DFT results

We ran PBEsol on a sheet of ordered In0.25Ga0.75Se (remark: doubtful) and found that its electron affinity is 4.08 eV.